DFT results

- WSSe (P-6m2), Bi substituting for W (next to 6 S), 1 in 8: r²SCAN+rVV10 (remark: doubtful: it includes the strain energy of another functional's geometry) substitutional energy 5.47 eV
- titanium tin selenide (TiSn3Se8) (P-3m1), In-on-Sn substitution (In_Sn) (site 2 of 2), 1 of 9 replaced: DFT (LDA) substitutional energy 0.21 eV
- hexagonal ZnTe (P63mc), Bi-on-Te substitution (Bi_Te), 1 of 18 replaced: DFT (LDA) (remark: doubtful: it includes the strain energy of another functional's geometry) substitutional energy 1.98 eV
- sodium aluminum germanide (NaAlGe) (P4/nmm), Cu-on-Ge substitution (Cu_Ge), 1 of 8 replaced: DFT (LDA) (remark: doubtful: it includes the strain energy of another functional's geometry) substitutional energy 0.95 eV
- SnGe (F-43m), Sb substituting for Sn, 1 in 16: SevenNet-l3i5 (machine-learned potential) substitutional energy 0.51 eV
- NiSi3P4 (I-42m), In-on-Si substitution (In_Si) (site 2 of 2), 1 of 12 replaced: PET-OMat-S (machine-learned potential) substitutional energy 0.50 eV
- PbSiC2 (P-4m2), In-on-Si substitution (In_Si), 1 of 8 replaced: DFT-PBE substitutional energy 2.23 eV
- ordered W0.5Mo0.5Se2 (P-6m2), Al-on-Mo substitution (Al_Mo), 1 of 4 replaced: DFT-PBE (remark: doubtful: it includes the strain energy of another functional's geometry) substitutional energy 2.76 eV
- strontium silicide (SrSi2) (P4132), Ge-on-Si substitution (Ge_Si), 1 of 16 replaced: DFT (r2SCAN) substitutional energy -0.11 eV
- GaAl3P2As2 (Pm), Sn substituting for Ga, 1 in 4: DFT (LDA) (remark: doubtful: it includes the strain energy of another functional's geometry) substitutional energy 1.37 eV
- sodium vanadium oxide (Na3VO4) (I-42m), Ti-on-vanadium substitution (Ti_V), 1 of 4 replaced: DFT (r2SCAN) substitutional energy 1.73 eV
- ε-Ag3Sn (Pmmn), Pd substituting for Ag (site 1 of 2), 1 in 24: DFT (r2SCAN) (remark: doubtful: it includes the strain energy of another functional's geometry) substitutional energy -0.77 eV